Simulation summary

Compound & Symmetry & Case & Theory & Remark & Result \\
\hline
HfSe3 & P21/m & Ru substituting for Hf, 1 in 8 & PBEsol & doubtful: it includes the strain energy of another functional's geometry & substitutional energy 4.53 eV \\
hexagonal Cu$_{2}$Hf (11$\bar{2}$0) surface & P6/mmm, hexagonal & thickness t = 10.6 Å & HSE06 & - & DOS within ~0.2 eV of E$_{F}$ 0.540 states/eV per atom \\
tetragonal Al$_{2}$CuO$_{4}$ & I4$_{1}$/amd, tetragonal & $\mathrm{Mn_{Cu}}$ defect, 1/4 substitution & PBEsol & - & DOS within ~0.4 eV of E$_{F}$ 0.517 states/eV per atom; spin polarization P close to the Fermi level -24.86 %; total magnetic moment per cell 6.282 Bohr magnetons; largest on-site spin moment 3.548 Bohr magnetons \\
scheelite-type CaMoO4 & I41/a & Ta substituting for Ca, 1 in 4 & r2SCAN+rVV10 & doubtful: the result may have an error that comes from the set-up or the analysis & largest on-site spin moment 0.593 Bohr magnetons \\
BaScAu & P4/nmm & - & vdW-DF2 & - & DOS within ~0.4 eV of E$_{F}$ 1.266 states/eV per atom \\
ScAgTe2O8 & Cmmm & - & r2SCAN & - & volume 12.6 Å³/atom \\
monoclinic OsHCl$_{6}$ & C2/m, monoclinic & $\mathrm{Mn_{Os}}$ defect, 1/4 substitution & rVV10 & - & substitutional energy -1.47 eV \\
tetragonal InAu$_{2}$ (101) surface & I4/mcm, tetragonal & thickness t = 6.8 Å & PBEsol & - & DOS within ~0.2 eV of E$_{F}$ 0.278 states/eV per atom \\
Li4SeO5 & C2/c & (001) surface, 3.9 Å film & PBEsol & - & electron affinity χ 2.62 eV \\
triclinic Ga$_{3}$BAs$_{4}$ & P1, triclinic & $\mathrm{Te_{B}}$ defect, 1/4 substitution & HSE06 & - & calculated width of the largest electronic gap close to E$_{F}$ 0.571 eV; calculated electronic gap between occupied and empty levels 0.571 eV; total magnetic moment per cell 1 Bohr magnetons; largest on-site spin moment 0.243 Bohr magnetons \\
rhombohedral Ti$_{2}$Ta$_{3}$C$_{5}$ & R$\bar{3}$m, rhombohedral & - & r2SCAN+SOC & - & DOS within ~0.4 eV of E$_{F}$ 0.280 states/eV per atom \\
triclinic TaCuRb$_{2}$Se$_{4}$ & P$\bar{1}$, triclinic & $\mathrm{Cd_{Cu}}$ defect, 1/4 substitution & N12 & - & total magnetic moment per cell 0.998 Bohr magnetons; largest on-site spin moment 0.217 Bohr magnetons \\
hexagonal ScLuO$_{3}$ & P6$_{3}$/mmc, hexagonal & - & PBEsol & - & incompressibility 168 GPa \\
Cd4S3Te & Cm & - & LDA & - & volume 26.1 Å³/atom \\
Cu10In5B5As2S18 & P1 & middle pair & PBEsol & - & E$_{int}$ of the pair (< 0 for attraction) -0.318 eV \\
monoclinic PtSnS$_{3}$Se & Cm, monoclinic & - & SevenNet-0+D3(BJ) (machine-learned potential) & - & G$_{VRH}$ 13.70 GPa; Hill Young's modulus E$_{H}$ 36.19 GPa; Voigt-Reuss-Hill Poisson ratio ν$_{VRH}$ 0.321 \\
YRuSn3 & I4mm & (100) surface, 9.3 Å film & r2SCAN & - & mean nearest-neighbour distance 2.722 Å \\
Zr2GaSb3 & P-4m2 & - & HISS & - & DOS within ~0.4 eV of E$_{F}$ 0.262 states/eV per atom \\
monoclinic ZnSnO$_{2}$ (010) surface & Pm, monoclinic & thickness t = 8.5 Å & HSE06 & - & calculated minimum direct band gap 2.052 eV \\
monoclinic SnHf$_{3}$Se$_{8}$ & P2/m, monoclinic & $\mathrm{H_{i}}^{×}$ defect, 24-atom host supercell & r2SCAN+D3(BJ) & - & largest host-atom relaxation distance 0.253 Å \\
Pb$_{2}$CaTe$_{3}$ & - & slab cut parallel to the (010) plane, thickness ~10 Å, Zn replacing the outermost Ca atoms & HISS & - & calculated energy band gap 0.61 eV \\
tetragonal Sn$_{2}$InCu & P4/mmm, tetragonal & - & HSEsol & doubtful & ⟨v$_{F}$⟩ 10.72 10⁵ m/s \\
rhombohedral NbTa$_{2}$CrC$_{4}$ & R3m, rhombohedral & $\mathrm{Mn_{Nb}}$ defect, 1/4 substitution & HSE06 & - & DOS within ~0.4 eV of E$_{F}$ 0.236 states/eV per atom; spin polarization P close to the Fermi level 13.65 %; total magnetic moment per cell 13.98 Bohr magnetons; largest on-site spin moment 3.739 Bohr magnetons \\
tetragonal Al$_{2}$TiHf & P4/mmm, tetragonal & - & r2SCAN & - & lattice constant a 4.094 Å; unit-cell edge length c 4.143 Å \\